DFT results

## Y3AgSnSe7 in P6_3, no. 173
DFT-r2SCAN results
electron occupation of the 4d subshell per silver atom: 9.8
Ag 4d-band center vs. VBM (occupied states): -3.68 eV
electron occupation of the 4d subshell per yttrium atom: 1.7
electron occupation of the 5s subshell per tin atom: 1.3
Sn 5s-band center vs. VBM (occupied states): -8.01 eV
electron occupation of the 5p subshell per tin atom: 2.0

## ordered Mo2In0.5Al0.5C in P-6m2, no. 187
DFT-r2SCAN results
electron occupation of the 4d subshell per molybdenum atom: 5.2
occupied Mo 4d band centre relative to EF: -3.42 eV
electron occupation of the 5s subshell per indium atom: 1.0
occupied In 5s band centre relative to EF: -6.56 eV
electron occupation of the 5p subshell per indium atom: 2.1
occupied In 5p band centre relative to EF: -4.06 eV

## CeIr2 in Fd-3m, no. 227
DFT-r2SCAN results
electron occupation of the 5d subshell per cerium atom: 2.4
occupied Ce 5d band centre relative to EF: -3.12 eV
electron occupation of the 4f subshell per cerium atom: 1.1
occupied Ce 4f band centre relative to EF: -0.95 eV
electron occupation of the 5d subshell per iridium atom: 7.9
occupied Ir 5d band centre relative to EF: -3.07 eV

## Li2CdMnF6 in R3, no. 146
r2SCAN+U results
electron occupation of the 4d subshell per cadmium atom: 10
Cd 4d-band center vs. VBM (occupied states): -6.87 eV
electron occupation of the 3d subshell per manganese atom: 5.1
Mn 3d-band center vs. VBM (occupied states): -1.54 eV
electron occupation of the 2p subshell per fluorine atom: 5.8
F 2p-band center vs. VBM (occupied states): -3.88 eV